At the DFT (r2SCAN) level, interstitial P in TiN (Fm-3m) (most stable site, P takes a site of N and pushes that atom out, P next to 6 Ti and 2 N, host N displaced off the lattice sites) shows a shortest P-Ti interatomic distance of 2.28 Å, a shortest P-N interatomic distance of 2.95 Å and a P offset from the closest perfect-lattice N position (a vacancy) of 0.12 Å.